Simulation summary

gaseous Ti2(OiPr)4Cl4 in the saturated vapor over solid Ti2(OiPr)4Cl4, molecular crystal, space group P21/c, 2 formula units per primitive cell by rev-vdW-DF2 (remark: this method missed its lab check on differences between like compounds; melting and decomposition are ignored; this method overstates metal-organics' vapor pressures, on average over tenfold; a very soft mode may overstate the entropy and pressure; this functional's sublimation energies depend on the pseudopotentials) -> mole fraction in the saturated vapor at a total pressure of 1 Torr 2.2e-07
gaseous Al2(dmae)2(Me)4 in the saturated vapor over solid Al2(dmae)2(Me)4, molecular crystal, space group Pccn, 4 formula units per primitive cell, hypothetical packing copied from the In analogue by r2SCAN+rVV10//rev-vdW-DF2 (remark: the same calculation in rev-vdW-DF2 missed its lab check on differences between like compounds; melting and decomposition are ignored) -> mole fraction in the saturated vapor at a total pressure of 1 Torr 1
gaseous Sn2(OiPr)2Cl2 in the saturated vapor over solid Sn2(OiPr)2Cl2, molecular crystal, space group P21/c, 2 formula units per primitive cell by rev-vdW-DF2 (remark: this method missed its lab check on differences between like compounds; melting and decomposition are ignored; this method overstates metal-organics' vapor pressures, on average over tenfold; the molecule's bonding changes as it leaves the crystal; this functional's sublimation energies depend on the pseudopotentials) -> mole fraction in the saturated vapor at a total pressure of 1 Torr 1
gaseous Zr2(acac)2(OiPr)6 in the saturated vapor over solid Zr2(acac)2(OiPr)6, molecular crystal, space group P-1, 1 formula unit per primitive cell by rev-vdW-DF2 (remark: this method missed its lab check on differences between like compounds; melting and decomposition are ignored; this method overstates metal-organics' vapor pressures, on average over tenfold; the volume may be wrong, to judge by measurements; this functional's sublimation energies depend on the pseudopotentials) -> mole fraction in the saturated vapor at a total pressure of 1 Torr 1
gaseous SnCl2 in the saturated vapor over solid SnCl2, chain structure, space group Pnma, 4 formula units per primitive cell by rev-vdW-DF2 (remark: this method missed its lab check on differences between like compounds; melting and decomposition are ignored; the crystal's vibrations may need more k-points; this functional's sublimation energies depend on the pseudopotentials) -> mole fraction in the saturated vapor at a total pressure of 1 Torr 0.95
gaseous InC8H18NO in the saturated vapor over solid In2(C6H12NO)2(Me)4 (C6H12NO has SMILES CC([O-])=NC(C)(C)C), molecular crystal, space group P-1, hypothetical packing copied from the Al analogue by PBE0-D4//rev-vdW-DF2 (remark: the same calculation in rev-vdW-DF2 missed its lab check on differences between like compounds; melting and decomposition are ignored; this method overstates metal-organics' vapor pressures, on average over tenfold) -> mole fraction in the saturated vapor at a total pressure of 1 Torr 0.29
gaseous Cr2F4O4 in the saturated vapor over solid CrO2F2, layered structure, space group P21/c, 4 formula units per primitive cell by r2SCAN+rVV10//rev-vdW-DF2 (remark: the same calculation in rev-vdW-DF2 missed its lab check on differences between like compounds; melting and decomposition are ignored; the volume may be wrong, to judge by measurements; the crystal's bond lengths may be wrong, to judge by measurements) -> mole fraction in the saturated vapor at a total pressure of 1 Torr 1.7e-19
gaseous AlC4Cl2H10N in the saturated vapor over solid Al2(NHtBu)2Cl4, molecular crystal, space group P21/c, 2 formula units per primitive cell, hypothetical packing copied from the Ga analogue by rev-vdW-DF2 (remark: this method missed its lab check on differences between like compounds; melting and decomposition are ignored; this method overstates metal-organics' vapor pressures, on average over tenfold; a very soft mode may overstate the entropy and pressure; this functional's sublimation energies depend on the pseudopotentials) -> mole fraction in the saturated vapor at a total pressure of 1 Torr 2.1e-10